Computed values

Compound	Space group	Case	Method	Remark	Result
WMo2Cr	No. 123	-	WC	doubtful	density of states within about 0.2 eV of the Fermi level 0.638 states/eV per atom; mean Fermi velocity 4.024 10⁵ m/s
V6Au(10-10) slab	No. 148	6.4 Å thick film	r2SCAN+D3(BJ)-ATM+SOC	-	density of states within about 0.2 eV of the Fermi level 1.174 states/eV per atom
PdCu3Ga3(0001) slab	No. 176	4.2 Å thick film	PBEsol	-	density of states within about 0.2 eV of the Fermi level 0.422 states/eV per atom
Sc4Bi2O	I4/mmm	(100) surface, 4.3 Å film	PBEsol	-	density of states within about 0.2 eV of the Fermi level 1.698 states/eV per atom
CaY2Ru	-	slab model of the (110) surface, ~10 Å thick, indexed on the ordered crystal's axes, outermost Ca replaced by Ba	PBEsol	-	density of states within about 0.2 eV of the Fermi level 1.064 states/eV per atom
SrCu3	No. 166	-	HSE06	-	density of states within about 0.2 eV of the Fermi level 0.295 states/eV per atom; mean Fermi velocity 8.591 10⁵ m/s
Ca2Pd3(100) slab	No. 127	10.5 Å thick film	r2SCAN+SOC	-	density of states within about 0.2 eV of the Fermi level 0.367 states/eV per atom
LaYAg2(110) slab	No. 225	13.0 Å thick film	SOGGA	-	density of states within about 0.2 eV of the Fermi level 1.041 states/eV per atom
La2PtGa(010) slab	No. 11	13.0 Å thick film	PBEsol	-	density of states within about 0.2 eV of the Fermi level 1.073 states/eV per atom
PtPd8Sn2	-	slab model of the (001) surface, ~12 Å thick, indexed on the ordered crystal's axes, outermost Pd replaced by Cu	HSE12s	doubtful	density of states within about 0.2 eV of the Fermi level 0.394 states/eV per atom
beta-nickel diarsenide(100) slab	-	4.7 Å thick film	PBEsol	-	density of states within about 0.2 eV of the Fermi level 0.637 states/eV per atom
Sc2ZrZn(110) slab	No. 123	4.5 Å thick film	r²SCAN	-	density of states within about 0.2 eV of the Fermi level 0.903 states/eV per atom
Sc6NiGa5	Cmmm	(010) surface, 20.8 Å film	PBEsol	-	density of states within about 0.2 eV of the Fermi level 0.726 states/eV per atom
Au2Cu3In	No. 189	-	PBEsol	-	density of states within about 0.2 eV of the Fermi level 0.343 states/eV per atom
HfTa4Si3(101) slab	No. 140	9.0 Å thick film	PBEsol	-	density of states within about 0.2 eV of the Fermi level 0.621 states/eV per atom
Pd4Te(110) slab	No. 114	15.2 Å thick film	HSE06	-	density of states within about 0.2 eV of the Fermi level 0.489 states/eV per atom
MnRhSb	F-43m	(110) surface, 4.2 Å film	r²SCAN	-	density of states within about 0.2 eV of the Fermi level 0.556 states/eV per atom; spin polarisation near the Fermi level -22.56 %; largest spin moment on one atom 4.203 μB
Co4PtNi4(110) slab	No. 139	10.6 Å thick film	PBEsol	-	density of states within about 0.2 eV of the Fermi level 1.109 states/eV per atom; spin polarisation near the Fermi level -70.01 %; largest spin moment on one atom 1.938 μB
Zr2ZnC(001) slab	No. 63	6.8 Å thick film	PBEsol	-	density of states within about 0.2 eV of the Fermi level 0.517 states/eV per atom
Sr2RhGa6	-	slab model of the (10-10) surface, ~10 Å thick, indexed on the ordered crystal's axes, outermost Ga replaced by Al	PBEsol	-	density of states within about 0.2 eV of the Fermi level 0.455 states/eV per atom
TaMoS3Te	No. 10	atomically thin sheet, 2 ML	rVV10	-	density of states within about 0.2 eV of the Fermi level 0.569 states/eV per atom
Sc3Au2Cu(101) slab	No. 123	6.3 Å thick film	r²SCAN	-	density of states within about 0.2 eV of the Fermi level 0.755 states/eV per atom
Ti5RuFe4(110) slab	No. 123	8.3 Å thick film	HSE06	-	density of states within about 0.2 eV of the Fermi level 0.519 states/eV per atom
Au8Sn(001) slab	No. 139	6.1 Å thick film	LDA	-	density of states within about 0.2 eV of the Fermi level 0.185 states/eV per atom